DFT results

With r²SCAN, we obtain for MgRuB (Fddd) a Ru 4d contribution to N(EF) in states per eV per Ru atom of 0.35 and a B 2p contribution to N(EF) in states per eV per B atom of 0.12.

Calculations on MnPd₃Pt₄ (C2/m) with r²SCAN yield a Mn 3d contribution to N(EF) in states per eV per Mn atom of 0.18, a Pd 4d contribution to N(EF) in states per eV per Pd atom of 1.58 and a Pt 5d contribution to N(EF) in states per eV per Pt atom of 1.35.

With r²SCAN, we obtain for RhPd₃ (Pm-3m) a Rh 4d contribution to N(EF) in states per eV per Rh atom of 1.96 and a Pd 4d contribution to N(EF) in states per eV per Pd atom of 1.03.

With r²SCAN, we obtain for Sr₂LaCu₆ (P6/mmm) a Sr 4d contribution to N(EF) in states per eV per Sr atom of 0.62, a La 5d contribution to N(EF) in states per eV per La atom of 1.40, a La 4f contribution to N(EF) in states per eV per La atom of 0.13 and a Cu 3d contribution to N(EF) in states per eV per Cu atom of 0.084.

Calculations on BaNiNpSe₃ (Cmcm) with r2SCAN+rVV10 yield a Ba 5d contribution to N(EF) in states per eV per Ba atom of 0.11, a Ni 3d contribution to N(EF) in states per eV per Ni atom of 1.15, a Np 6d contribution to N(EF) in states per eV per Np atom of 0.096, a Np 5f contribution to N(EF) in states per eV per Np atom of 0.52 and a Se 4p contribution to N(EF) in states per eV per Se atom of 0.14.

With r²SCAN, we obtain for Ca₂Ag₇Al₁₂ (P-6) a Ca 3d contribution to N(EF) in states per eV per Ca atom of 0.28, an Ag 4d contribution to N(EF) in states per eV per Ag atom of 0.062 and an Al 3p contribution to N(EF) in states per eV per Al atom of 0.31.

With r²SCAN, we obtain for Y₂PtIn₃ (Pmm2) an Y 4d contribution to N(EF) in states per eV per Y atom of 0.78, a Pt 5d contribution to N(EF) in states per eV per Pt atom of 0.24, an In 5s contribution to N(EF) in states per eV per In atom of 0.034 and an In 5p contribution to N(EF) in states per eV per In atom of 0.29.

With r²SCAN, we obtain for ordered Cr₃Ga₀.₅Al₀.₅ (Pm-3) a Cr 3d contribution to N(EF) in states per eV per Cr atom of 0.34, a Ga 4s contribution to N(EF) in states per eV per Ga atom of 0.037, a Ga 4p contribution to N(EF) in states per eV per Ga atom of 0.24 and an Al 3p contribution to N(EF) in states per eV per Al atom of 0.22.